First-principles data

crystal  case  theory  remark  mean energy of the lowest minority-spin Te p level in the conduction band (above the valence band edge) [eV]  bottom of the lowest minority-spin Te p level in the conduction band (above the valence band edge) [eV]  top of the lowest minority-spin Te p level in the conduction band (above the valence band edge) [eV]  filling of the lowest minority-spin Te p level in the conduction band [%]  share on Te of the lowest minority-spin Te p level in the conduction band [%]
β-phase Ga2O3 (C2/m) at a doping level of 1.6×10²¹ cm⁻³ (Te substituting for 4.17% of the Ga atoms)  periodic array of neutral dopants, site beside 6 O, at the undoped r2SCAN lattice, site symmetry m, no spin-orbit coupling  LAK on r2SCAN geometries  not checked against measurements; another form is close in energy, and other methods may prefer it  5.02  4.75  5.27  0.0  42